r²SCAN gives Ca(HSeO<sub>3</sub>)<sub>2</sub>·H<sub>2</sub>O (P-1, #2) a pressure coefficient of the band gap dE_g/dP of -28.4 meV/GPa, a calculated band gap volume deformation potential of 0.92 eV, a calculated change in the smallest direct energy gap per unit volumetric strain of 0.63 eV and a K of 32.3 GPa.

r²SCAN+U predicts that CsFe<sub>2</sub>F<sub>6</sub> (C2/m, #12) has an electric field gradient V<sub>zz</sub> at Cs of 0.68 ×10²¹ V/m², a Cs-site field-gradient asymmetry parameter of 0.96, an absolute value of the nuclear quadrupole coupling constant of cesium of 0.057 MHz and a highest NQR transition frequency for Cs of 0.011 MHz.